{"formula": "amorphous InGaZnO4 with a low mass density of 5.53 g cm⁻³", "case": "O atom (bonded to 2 In and 2 Ga; 2.74 Å from the defect) at an O vacancy holding one H (charge -1; as H on metal; the missing O was bonded to 3 In and 1 Ga; nearest metals Zn at 1.4 Å, In at 1.8 Å, In at 2.3 Å, Ga at 3.0 Å and Ga at 3.5 Å)", "xc": "r2SCAN", "remark": "such values missed their lab check; a learned potential made the glass; metals trap two of the electrons, and in HSE06 such forms are almost never as stable as charge +1; includes a lasting rearrangement of the glass; the sign means little, as η is near 1", "oxygen-17 quadrupolar coupling C_Q [MHz]": -3.20, "quadrupolar asymmetry parameter η_Q": 0.97}